{"compound": "Pd8GaBi2", "space_group": "#12", "method": "r²SCAN", "interband ε2 (0.5 eV)": 89, "interband ε2 (0.75 eV)": 55, "interband ε2 (1 eV)": 40, "interband ε2 (1.25 eV)": 36, "interband ε2 (1.5 eV)": 28, "interband ε2 (2 eV)": 19}
{"compound": "Cu2Ag5Au5", "space_group": "#12", "method": "r²SCAN", "interband ε2 (3 eV)": 5.5, "interband ε2 (5 eV)": 4.3}